Calculated properties

Formula	Symmetry	System	Functional	Remark	Result
UFeGa5	P4/mmm	-	r²SCAN	-	theoretical density 8.65 g/cm3; ΔE vs. competing phases -16 meV atom⁻¹; cohesion energy 3.79 eV per atom; Fermi-level density of states 0.46 per eV per atom
Ti6Ni7Al16	Fm-3m	(331) surface, no spin	r²SCAN	-	surface energy σ 2.01 J/m^2
half-Heusler LiGaSn (331) surface	-	-	r2SCAN+rVV10	-	surface energy σ 0.95 J/m^2
Cd$_2$InBi$_5$	C2/m	-	r2SCAN+rVV10	-	magnetic moment 0.00 Bohr magnetons per atom
η-Hf$_3$N$_2$	R-3m	dilute-limit W incorporation	PBEsol	-	ΔH$_{sol}$(W) 1.36 eV; solution energy of W at the solubility limit 1.45 eV; ΔV$_{rel}$(W) -5.5 Å^3
Rb3AlO3	C2/m	-	r²SCAN	-	computed band gap 3.41 eV
Y$_2$GaCrO$_6$	P2$_1$/c	neutral Ga vacancy defect ($\mathrm{Vac_{Ga}}$), Ga-rich	r²SCAN	-	E$_{form}$ 5.36 eV
double perovskite Sr$_2$CaUO$_6$	-	-	HSE06	-	computed band gap 4.14 eV
1T-HfTe$_2$	P-3m1	scheme: MBD-FI, parts: layers	HSE06+TS (on r2SCAN+D4's structures)	-	exfoliation energy from HSE06 with the Tkatchenko–Scheffler correction 23.9 meV/Å^2
In4As3P	Pmm2	S on As's site	a hydrogen-like model (on r2SCAN+rVV10's band mass)	a hydrogen-like estimate	donor level below the CBM (HSE06) 0.00 eV; deepest defect transition level measured from the nearer of the VBM and CBM (HSE06) 0.00 eV
ScZr$_2$N$_3$ (103) surface	Immm	-	the study of adsorption in HSE06 (starting from r2SCAN's structures)	-	adsorption energy E$_{ads}$ of H at the HSE06 level -0.21 eV; adsorption energy E$_{ads}$ of Cl at the HSE06 level -2.32 eV; HSE06 adsorption energy difference ΔE_H* − ΔE_Cl* 2.11 eV
TaNi$_6$Ga	P4/mmm	-	r²SCAN	-	volume 11.5 Å3/atom
GaGeSe (0001) surface	R-3m	-	r2SCAN+rVV10	-	ionization potential 5.16 eV
SrTa4O11	P6322	-	r2SCAN+rVV10	-	magnetic moment 0.00 Bohr magnetons per atom
Ru$_{11}$ReO$_{48}$	P1	-	r2SCAN+rVV10	the magnetic order is undecided	magnetic moment 0.02 Bohr magnetons per atom
zinc-blende BeS	F-43m	C dopant on a S site ($\mathrm{C_{S}}$)	r2SCAN, against HSE06's band edges	-	depth of the donor charge transition level from the CBM 3.43 eV; acceptor CTL w.r.t. VBM 1.27 eV; ionisation energy of the defect's deepest level with respect to the closer band edge 1.64 eV